Computed values

Task: estimate the PBE result for lithium indium oxide in P6_3/mmc, #194 (at 4 GPa).
Answer: enthalpy relative to the P-6m2 phase 57.75 meV/atom

Task: estimate the SCAN result for LaY in R-3m (at 4 GPa) (remark: doubtful: it includes the strain energy of another functional's geometry).
Answer: enthalpy relative to the P-6m2 phase -59.50 meV/atom